Calculated properties

Calculations on MnCoLi4O6 (C2, monoclinic) with r2SCAN+U yield a 3d-projected electron count per Co site in the occupied bands of 6.9, a mean energy of the filled cobalt 3d states measured from the valence band edge of -3.34 eV, a 3d-projected electron count per Mn site in the occupied bands of 4.8, a mean energy of the filled manganese 3d states measured from the valence band edge of -3.62 eV, a 2p-projected electron count per O site in the occupied bands of 5.1 and a mean energy of the filled oxygen 2p states measured from the valence band edge of -2.49 eV.

Calculations on In2Cu2La (C2/m, monoclinic) with r2SCAN yield a 5s-projected electron count per In site in the occupied bands of 1.2, an indium 5s band centre (filled states only, Fermi level at zero) of -5.81 eV, a 5p-projected electron count per In site in the occupied bands of 2.3 and an indium 5p band centre (filled states only, Fermi level at zero) of -2.56 eV.

With r2SCAN, we obtain for BaCaAg2Zn2 (P-3m1) a 5p-projected electron count per Ba site in the occupied bands of 6.0, a barium 5p band centre (filled states only, Fermi level at zero) of -14.17 eV, a 4d-projected electron count per Ag site in the occupied bands of 9.9, a silver 4d band centre (filled states only, Fermi level at zero) of -5.08 eV, a 3d-projected electron count per Zn site in the occupied bands of 10 and a zinc 3d band centre (filled states only, Fermi level at zero) of -7.46 eV.

Calculations on Sc5Mg3 (P4/mmm) with r2SCAN yield a 3d-projected electron count per Sc site in the occupied bands of 2.0 and a scandium 3d band centre (filled states only, Fermi level at zero) of -0.91 eV.

Calculations on AuRhTa6 (Pm-3, cubic) with r2SCAN yield a 5d-projected electron count per Ta site in the occupied bands of 4.0, a tantalum 5d band centre (filled states only, Fermi level at zero) of -2.47 eV, a 4d-projected electron count per Rh site in the occupied bands of 8.1, a rhodium 4d band centre (filled states only, Fermi level at zero) of -3.45 eV, a 5d-projected electron count per Au site in the occupied bands of 9.3 and a gold 5d band centre (filled states only, Fermi level at zero) of -6.15 eV.

With r2SCAN+U, we obtain for FeBi2O6 (P42/mnm, tetragonal) a 2p-projected electron count per O site in the occupied bands of 5.0 and an oxygen 2p band centre (filled states only, Fermi level at zero) of -3.77 eV.

With r2SCAN, we obtain for Mn2FeNi (I-4m2) a 3d-projected electron count per Mn site in the occupied bands of 5.7, a manganese 3d band centre (filled states only, Fermi level at zero) of -3.05 eV, a 3d-projected electron count per Fe site in the occupied bands of 6.7, an iron 3d band centre (filled states only, Fermi level at zero) of -2.76 eV, a 3d-projected electron count per Ni site in the occupied bands of 8.8 and a nickel 3d band centre (filled states only, Fermi level at zero) of -2.28 eV.

Calculations on NaLi2TiBr6 (P1) with r2SCAN+U+rVV10 yield a 3d-projected electron count per Ti site in the occupied bands of 2.4, a mean energy of the filled titanium 3d states measured from the valence band edge of -2.13 eV, a 4p-projected electron count per Br site in the occupied bands of 5.6 and a mean energy of the filled bromine 4p states measured from the valence band edge of -2.40 eV.

With r2SCAN+rVV10, we obtain for RbHgPdBr5 (C2/c) a 4p-projected electron count per Rb site in the occupied bands of 6.0, a mean energy of the filled rubidium 4p states measured from the valence band edge of -9.76 eV, a 5d-projected electron count per Hg site in the occupied bands of 10, a mean energy of the filled mercury 5d states measured from the valence band edge of -6.07 eV, a 4d-projected electron count per Pd site in the occupied bands of 8.9 and a mean energy of the filled palladium 4d states measured from the valence band edge of -1.78 eV.

Calculations on Ga3In4PdBa2 (P-4m2, tetragonal) with r2SCAN yield a 5p-projected electron count per In site in the occupied bands of 2.2, an indium 5p band centre (filled states only, Fermi level at zero) of -2.99 eV, a 4s-projected electron count per Ga site in the occupied bands of 1.2, a gallium 4s band centre (filled states only, Fermi level at zero) of -6.29 eV, a 4p-projected electron count per Ga site in the occupied bands of 2.4 and a gallium 4p band centre (filled states only, Fermi level at zero) of -2.77 eV.

Calculations on Ga8Cu3Ni2 (Cmmm, orthorhombic) with r2SCAN yield a 3d-projected electron count per Ni site in the occupied bands of 8.9, a nickel 3d band centre (filled states only, Fermi level at zero) of -2.40 eV, a 3d-projected electron count per Cu site in the occupied bands of 9.7, a copper 3d band centre (filled states only, Fermi level at zero) of -3.91 eV, a 4s-projected electron count per Ga site in the occupied bands of 1.1 and a gallium 4s band centre (filled states only, Fermi level at zero) of -6.94 eV.

With r2SCAN, we obtain for Na4SeS (P4/mmm, tetragonal) a 4p-projected electron count per Se site in the occupied bands of 5.4, a mean energy of the filled selenium 4p states measured from the valence band edge of -0.59 eV, a 3p-projected electron count per S site in the occupied bands of 5.4 and a mean energy of the filled sulfur 3p states measured from the valence band edge of -0.71 eV.

Calculations on GaIrV (Cmcm, orthorhombic) with r2SCAN yield a 3d-projected electron count per V site in the occupied bands of 3.9, a vanadium 3d band centre (filled states only, Fermi level at zero) of -1.65 eV, a 5d-projected electron count per Ir site in the occupied bands of 8.0, an iridium 5d band centre (filled states only, Fermi level at zero) of -3.24 eV, a 4s-projected electron count per Ga site in the occupied bands of 1.1 and a gallium 4s band centre (filled states only, Fermi level at zero) of -7.67 eV.

Calculations on Bi4Ba8O17 (Cm, monoclinic) with r2SCAN yield a 5p-projected electron count per Ba site in the occupied bands of 5.9, a mean energy of the filled barium 5p states measured from the valence band edge of -11.60 eV, a 6s-projected electron count per Bi site in the occupied bands of 1.2, a mean energy of the filled bismuth 6s states measured from the valence band edge of -8.97 eV, a 6p-projected electron count per Bi site in the occupied bands of 1.2 and a mean energy of the filled bismuth 6p states measured from the valence band edge of -4.12 eV.

With r2SCAN, we obtain for Zn3Ba (P63/mmc, hexagonal) a 5p-projected electron count per Ba site in the occupied bands of 6.0, a barium 5p band centre (filled states only, Fermi level at zero) of -13.88 eV, a 3d-projected electron count per Zn site in the occupied bands of 10 and a zinc 3d band centre (filled states only, Fermi level at zero) of -7.33 eV.

Calculations on La8Co3Ir2 (C2/m) with r2SCAN yield a 5d-projected electron count per La site in the occupied bands of 2.2, a lanthanum 5d band centre (filled states only, Fermi level at zero) of -1.94 eV, a 4f-projected electron count per La site in the occupied bands of 0.2, a lanthanum 4f band centre (filled states only, Fermi level at zero) of -1.67 eV, a 3d-projected electron count per Co site in the occupied bands of 8.0 and a cobalt 3d band centre (filled states only, Fermi level at zero) of -1.45 eV.

Calculations on Sr2YbSbBr3 (P4/mmm) with r2SCAN+rVV10 yield a 5p-projected electron count per Sb site in the occupied bands of 4.7, a mean energy of the filled antimony 5p states measured from the valence band edge of -2.34 eV, a 4p-projected electron count per Br site in the occupied bands of 5.6 and a mean energy of the filled bromine 4p states measured from the valence band edge of -5.22 eV.

Calculations on Fe6Sc2Ge3 (P-62m, hexagonal) with r2SCAN yield a 3d-projected electron count per Sc site in the occupied bands of 1.9, a scandium 3d band centre (filled states only, Fermi level at zero) of -2.05 eV, a 3d-projected electron count per Fe site in the occupied bands of 6.8, an iron 3d band centre (filled states only, Fermi level at zero) of -2.52 eV, a 4s-projected electron count per Ge site in the occupied bands of 1.5 and a germanium 4s band centre (filled states only, Fermi level at zero) of -9.24 eV.

With r2SCAN+rVV10, we obtain for C12H10O12Pb3 (C2/c, monoclinic) a 2p-projected electron count per C site in the occupied bands of 2.4, a mean energy of the filled carbon 2p states measured from the valence band edge of -5.15 eV, a 2p-projected electron count per O site in the occupied bands of 4.7 and a mean energy of the filled oxygen 2p states measured from the valence band edge of -3.18 eV.

With r2SCAN+U, we obtain for TiMn3CaSr3O12 (Pma2, orthorhombic) a 3d-projected electron count per Mn site in the occupied bands of 4.8, a mean energy of the filled manganese 3d states measured from the valence band edge of -4.26 eV, a 3d-projected electron count per Ti site in the occupied bands of 2.0, a mean energy of the filled titanium 3d states measured from the valence band edge of -3.46 eV, a 2p-projected electron count per O site in the occupied bands of 5.1 and a mean energy of the filled oxygen 2p states measured from the valence band edge of -2.42 eV.

Calculations on La3Y2Ag3 (Immm) with r2SCAN yield a 5d-projected electron count per La site in the occupied bands of 2.3, a lanthanum 5d band centre (filled states only, Fermi level at zero) of -1.51 eV, a 4f-projected electron count per La site in the occupied bands of 0.1, a lanthanum 4f band centre (filled states only, Fermi level at zero) of -1.34 eV, a 4d-projected electron count per Y site in the occupied bands of 2.1 and an yttrium 4d band centre (filled states only, Fermi level at zero) of -0.90 eV.

With r2SCAN, we obtain for TiV3Mo4 (P4/mmm) a 3d-projected electron count per Ti site in the occupied bands of 2.9, a titanium 3d band centre (filled states only, Fermi level at zero) of -1.54 eV, a 3d-projected electron count per V site in the occupied bands of 3.9, a vanadium 3d band centre (filled states only, Fermi level at zero) of -1.53 eV, a 4d-projected electron count per Mo site in the occupied bands of 5.4 and a molybdenum 4d band centre (filled states only, Fermi level at zero) of -2.01 eV.

With r2SCAN, we obtain for Zn2Co2La2C (C2/m, monoclinic) a 5d-projected electron count per La site in the occupied bands of 2.4, a lanthanum 5d band centre (filled states only, Fermi level at zero) of -2.20 eV, a 4f-projected electron count per La site in the occupied bands of 0.2, a lanthanum 4f band centre (filled states only, Fermi level at zero) of -1.66 eV, a 3d-projected electron count per Co site in the occupied bands of 7.9 and a cobalt 3d band centre (filled states only, Fermi level at zero) of -1.93 eV.

Calculations on AcRbSeS (R3m, rhombohedral) with r2SCAN+rVV10 yield a 4p-projected electron count per Rb site in the occupied bands of 6.0, a mean energy of the filled rubidium 4p states measured from the valence band edge of -10.10 eV, a 6d-projected electron count per Ac site in the occupied bands of 1.8, a 5f-projected electron count per Ac site in the occupied bands of 0.5, a mean energy of the filled actinium 5f states measured from the valence band edge of -1.73 eV and a 4p-projected electron count per Se site in the occupied bands of 4.8.

Calculations on GaTaO4 (Cmmm) with r2SCAN yield a 4s-projected electron count per Ga site in the occupied bands of 0.5, a mean energy of the filled gallium 4s states measured from the valence band edge of -6.05 eV, a 4p-projected electron count per Ga site in the occupied bands of 0.7, a mean energy of the filled gallium 4p states measured from the valence band edge of -4.06 eV, a 5d-projected electron count per Ta site in the occupied bands of 2.3 and a mean energy of the filled tantalum 5d states measured from the valence band edge of -4.19 eV.

With r2SCAN+rVV10, we obtain for Ag2OF3 (P-1) a 4d-projected electron count per Ag site in the occupied bands of 9.6, a mean energy of the filled silver 4d states measured from the valence band edge of -2.30 eV, a 2p-projected electron count per O site in the occupied bands of 3.8, a mean energy of the filled oxygen 2p states measured from the valence band edge of -5.79 eV, a 2p-projected electron count per F site in the occupied bands of 5.7 and a mean energy of the filled fluorine 2p states measured from the valence band edge of -3.82 eV.

Calculations on Al5Ag4 (P-1, triclinic) with r2SCAN yield a 4d-projected electron count per Ag site in the occupied bands of 9.7, a silver 4d band centre (filled states only, Fermi level at zero) of -5.76 eV, a 3p-projected electron count per Al site in the occupied bands of 2.3 and an aluminum 3p band centre (filled states only, Fermi level at zero) of -4.21 eV.

Calculations on Bi14O24S (Cm, monoclinic) with r2SCAN yield a 2p-projected electron count per O site in the occupied bands of 5.0 and a mean energy of the filled oxygen 2p states measured from the valence band edge of -2.30 eV.

Calculations on Cu2CrTi3P6O24 (P1, triclinic) with r2SCAN+U yield a 3p-projected electron count per P site in the occupied bands of 1.0, a phosphorus 3p band centre (filled states only, Fermi level at zero) of -6.99 eV, a 2p-projected electron count per O site in the occupied bands of 5.0 and an oxygen 2p band centre (filled states only, Fermi level at zero) of -4.74 eV.

Calculations on Sn5Te4Se (I4/mmm, tetragonal) with r2SCAN+rVV10 yield a 5s-projected electron count per Sn site in the occupied bands of 1.9, a tin 5s band centre (filled states only, Fermi level at zero) of -6.60 eV, a 5p-projected electron count per Sn site in the occupied bands of 1.9, a 5s-projected electron count per Te site in the occupied bands of 1.8, a tellurium 5s band centre (filled states only, Fermi level at zero) of -11.78 eV and a 5p-projected electron count per Te site in the occupied bands of 4.3.

Calculations on Re2RuBa4O12 (R-3m, rhombohedral) with r2SCAN yield a 5p-projected electron count per Ba site in the occupied bands of 5.9, a mean energy of the filled barium 5p states measured from the valence band edge of -12.40 eV, a 4d-projected electron count per Ru site in the occupied bands of 6.4, a mean energy of the filled ruthenium 4d states measured from the valence band edge of -2.27 eV, a 5d-projected electron count per Re site in the occupied bands of 3.9 and a mean energy of the filled rhenium 5d states measured from the valence band edge of -6.59 eV.

Calculations on AlInPt4Sc2 (P-3m1, trigonal) with r2SCAN yield a 3d-projected electron count per Sc site in the occupied bands of 1.7, a scandium 3d band centre (filled states only, Fermi level at zero) of -2.54 eV, a 5d-projected electron count per Pt site in the occupied bands of 9.0, a platinum 5d band centre (filled states only, Fermi level at zero) of -3.56 eV, a 5s-projected electron count per In site in the occupied bands of 1.2 and an indium 5s band centre (filled states only, Fermi level at zero) of -6.37 eV.